{"formula": "rhombohedral C2 Mg1 O6 Rb2", "sg": "R-3m, rhombohedral", "xc": "r2SCAN", "theoretical density [g/cm3]": 3.63, "ΔE vs. competing phases [meV atom⁻¹]": 11, "cohesive energy (E_coh) [eV/atom]": 5.25}
{"formula": "EuB2O3F2", "sg": "Pnma", "xc": "r2SCAN", "theoretical density [g/cm3]": 5.52, "ΔE vs. competing phases [meV atom⁻¹]": 53, "cohesive energy (E_coh) [eV/atom]": 6.19}
{"formula": "rhombohedral Co3 Fe1 O6", "sg": "R3, rhombohedral", "xc": "PBE", "theoretical density [g/cm3]": 6.27, "ΔE vs. competing phases [meV atom⁻¹]": 26, "cohesive energy (E_coh) [eV/atom]": 4.95}
{"formula": "monoclinic H3 Mn1 O4 Tl1", "sg": "C2, monoclinic", "xc": "r²SCAN+rVV10", "theoretical density [g/cm3]": 5.93, "ΔE vs. competing phases [meV atom⁻¹]": 41, "cohesive energy (E_coh) [eV/atom]": 4.01}
{"formula": "tetragonal Fe1 Ga1 Mg1 S4", "sg": "I-4, tetragonal", "xc": "r2SCAN", "theoretical density [g/cm3]": 2.95, "ΔE vs. competing phases [meV atom⁻¹]": 70, "cohesive energy (E_coh) [eV/atom]": 3.91}
{"formula": "CrSeCl", "sg": "I41md", "xc": "r2SCAN", "theoretical density [g/cm3]": 4.21, "ΔE vs. competing phases [meV atom⁻¹]": 12, "cohesive energy (E_coh) [eV/atom]": 3.59}
{"formula": "brannerite-type MgV2O6", "sg": "C2/m", "xc": "r²SCAN+rVV10", "theoretical density [g/cm3]": 3.76, "ΔE vs. competing phases [meV atom⁻¹]": -11, "cohesive energy (E_coh) [eV/atom]": 5.90}
{"formula": "Mn3Fe2F12", "sg": "P2", "xc": "r²SCAN+U", "theoretical density [g/cm3]": 3.92, "ΔE vs. competing phases [meV atom⁻¹]": 29}